DFT results

| Crystal | Space group | Theory | r²SCAN bandgap before the G₀W₀ correction [eV] |
|---|---|---|---|
| TlGeS2 | Pnma | derived from DFT (r2SCAN) | 1.75 |
| α-gallia | R3̄c | derived from DFT (r2SCAN) | 3.57 |